[TM] Hf2FeSi (Amm2) (remark: doubtful: it includes the strain energy of another functional's geometry): total-energy difference E − E_Cmcm = 43.07 meV atom⁻¹
[PET-OMAD-S (machine-learned potential)] YGe (F-43m, cubic): total-energy difference E − E_Cmcm = 1119 meV atom⁻¹